Q: What does r2SCAN ΔSCF give for the vacancy–H complex (V_Ga–H_i) in ZB gallium arsenide (charge -2, atom: As with 3 Ga at 2.41 to 2.42 Å, 2.2 Å from the defect) (remark: such values missed their lab check; one k-point can split like atoms by about 0.3 eV)?
A: The As 3d core-electron binding energy shift (ΔCEBE) relative to the pristine lattice is -1.13 eV, the As 3d initial-state CLS vs. defect-free bulk is -1.13 eV and the final-state contribution to the As 3d core-level shift relative to the perfect crystal is 0.00 eV.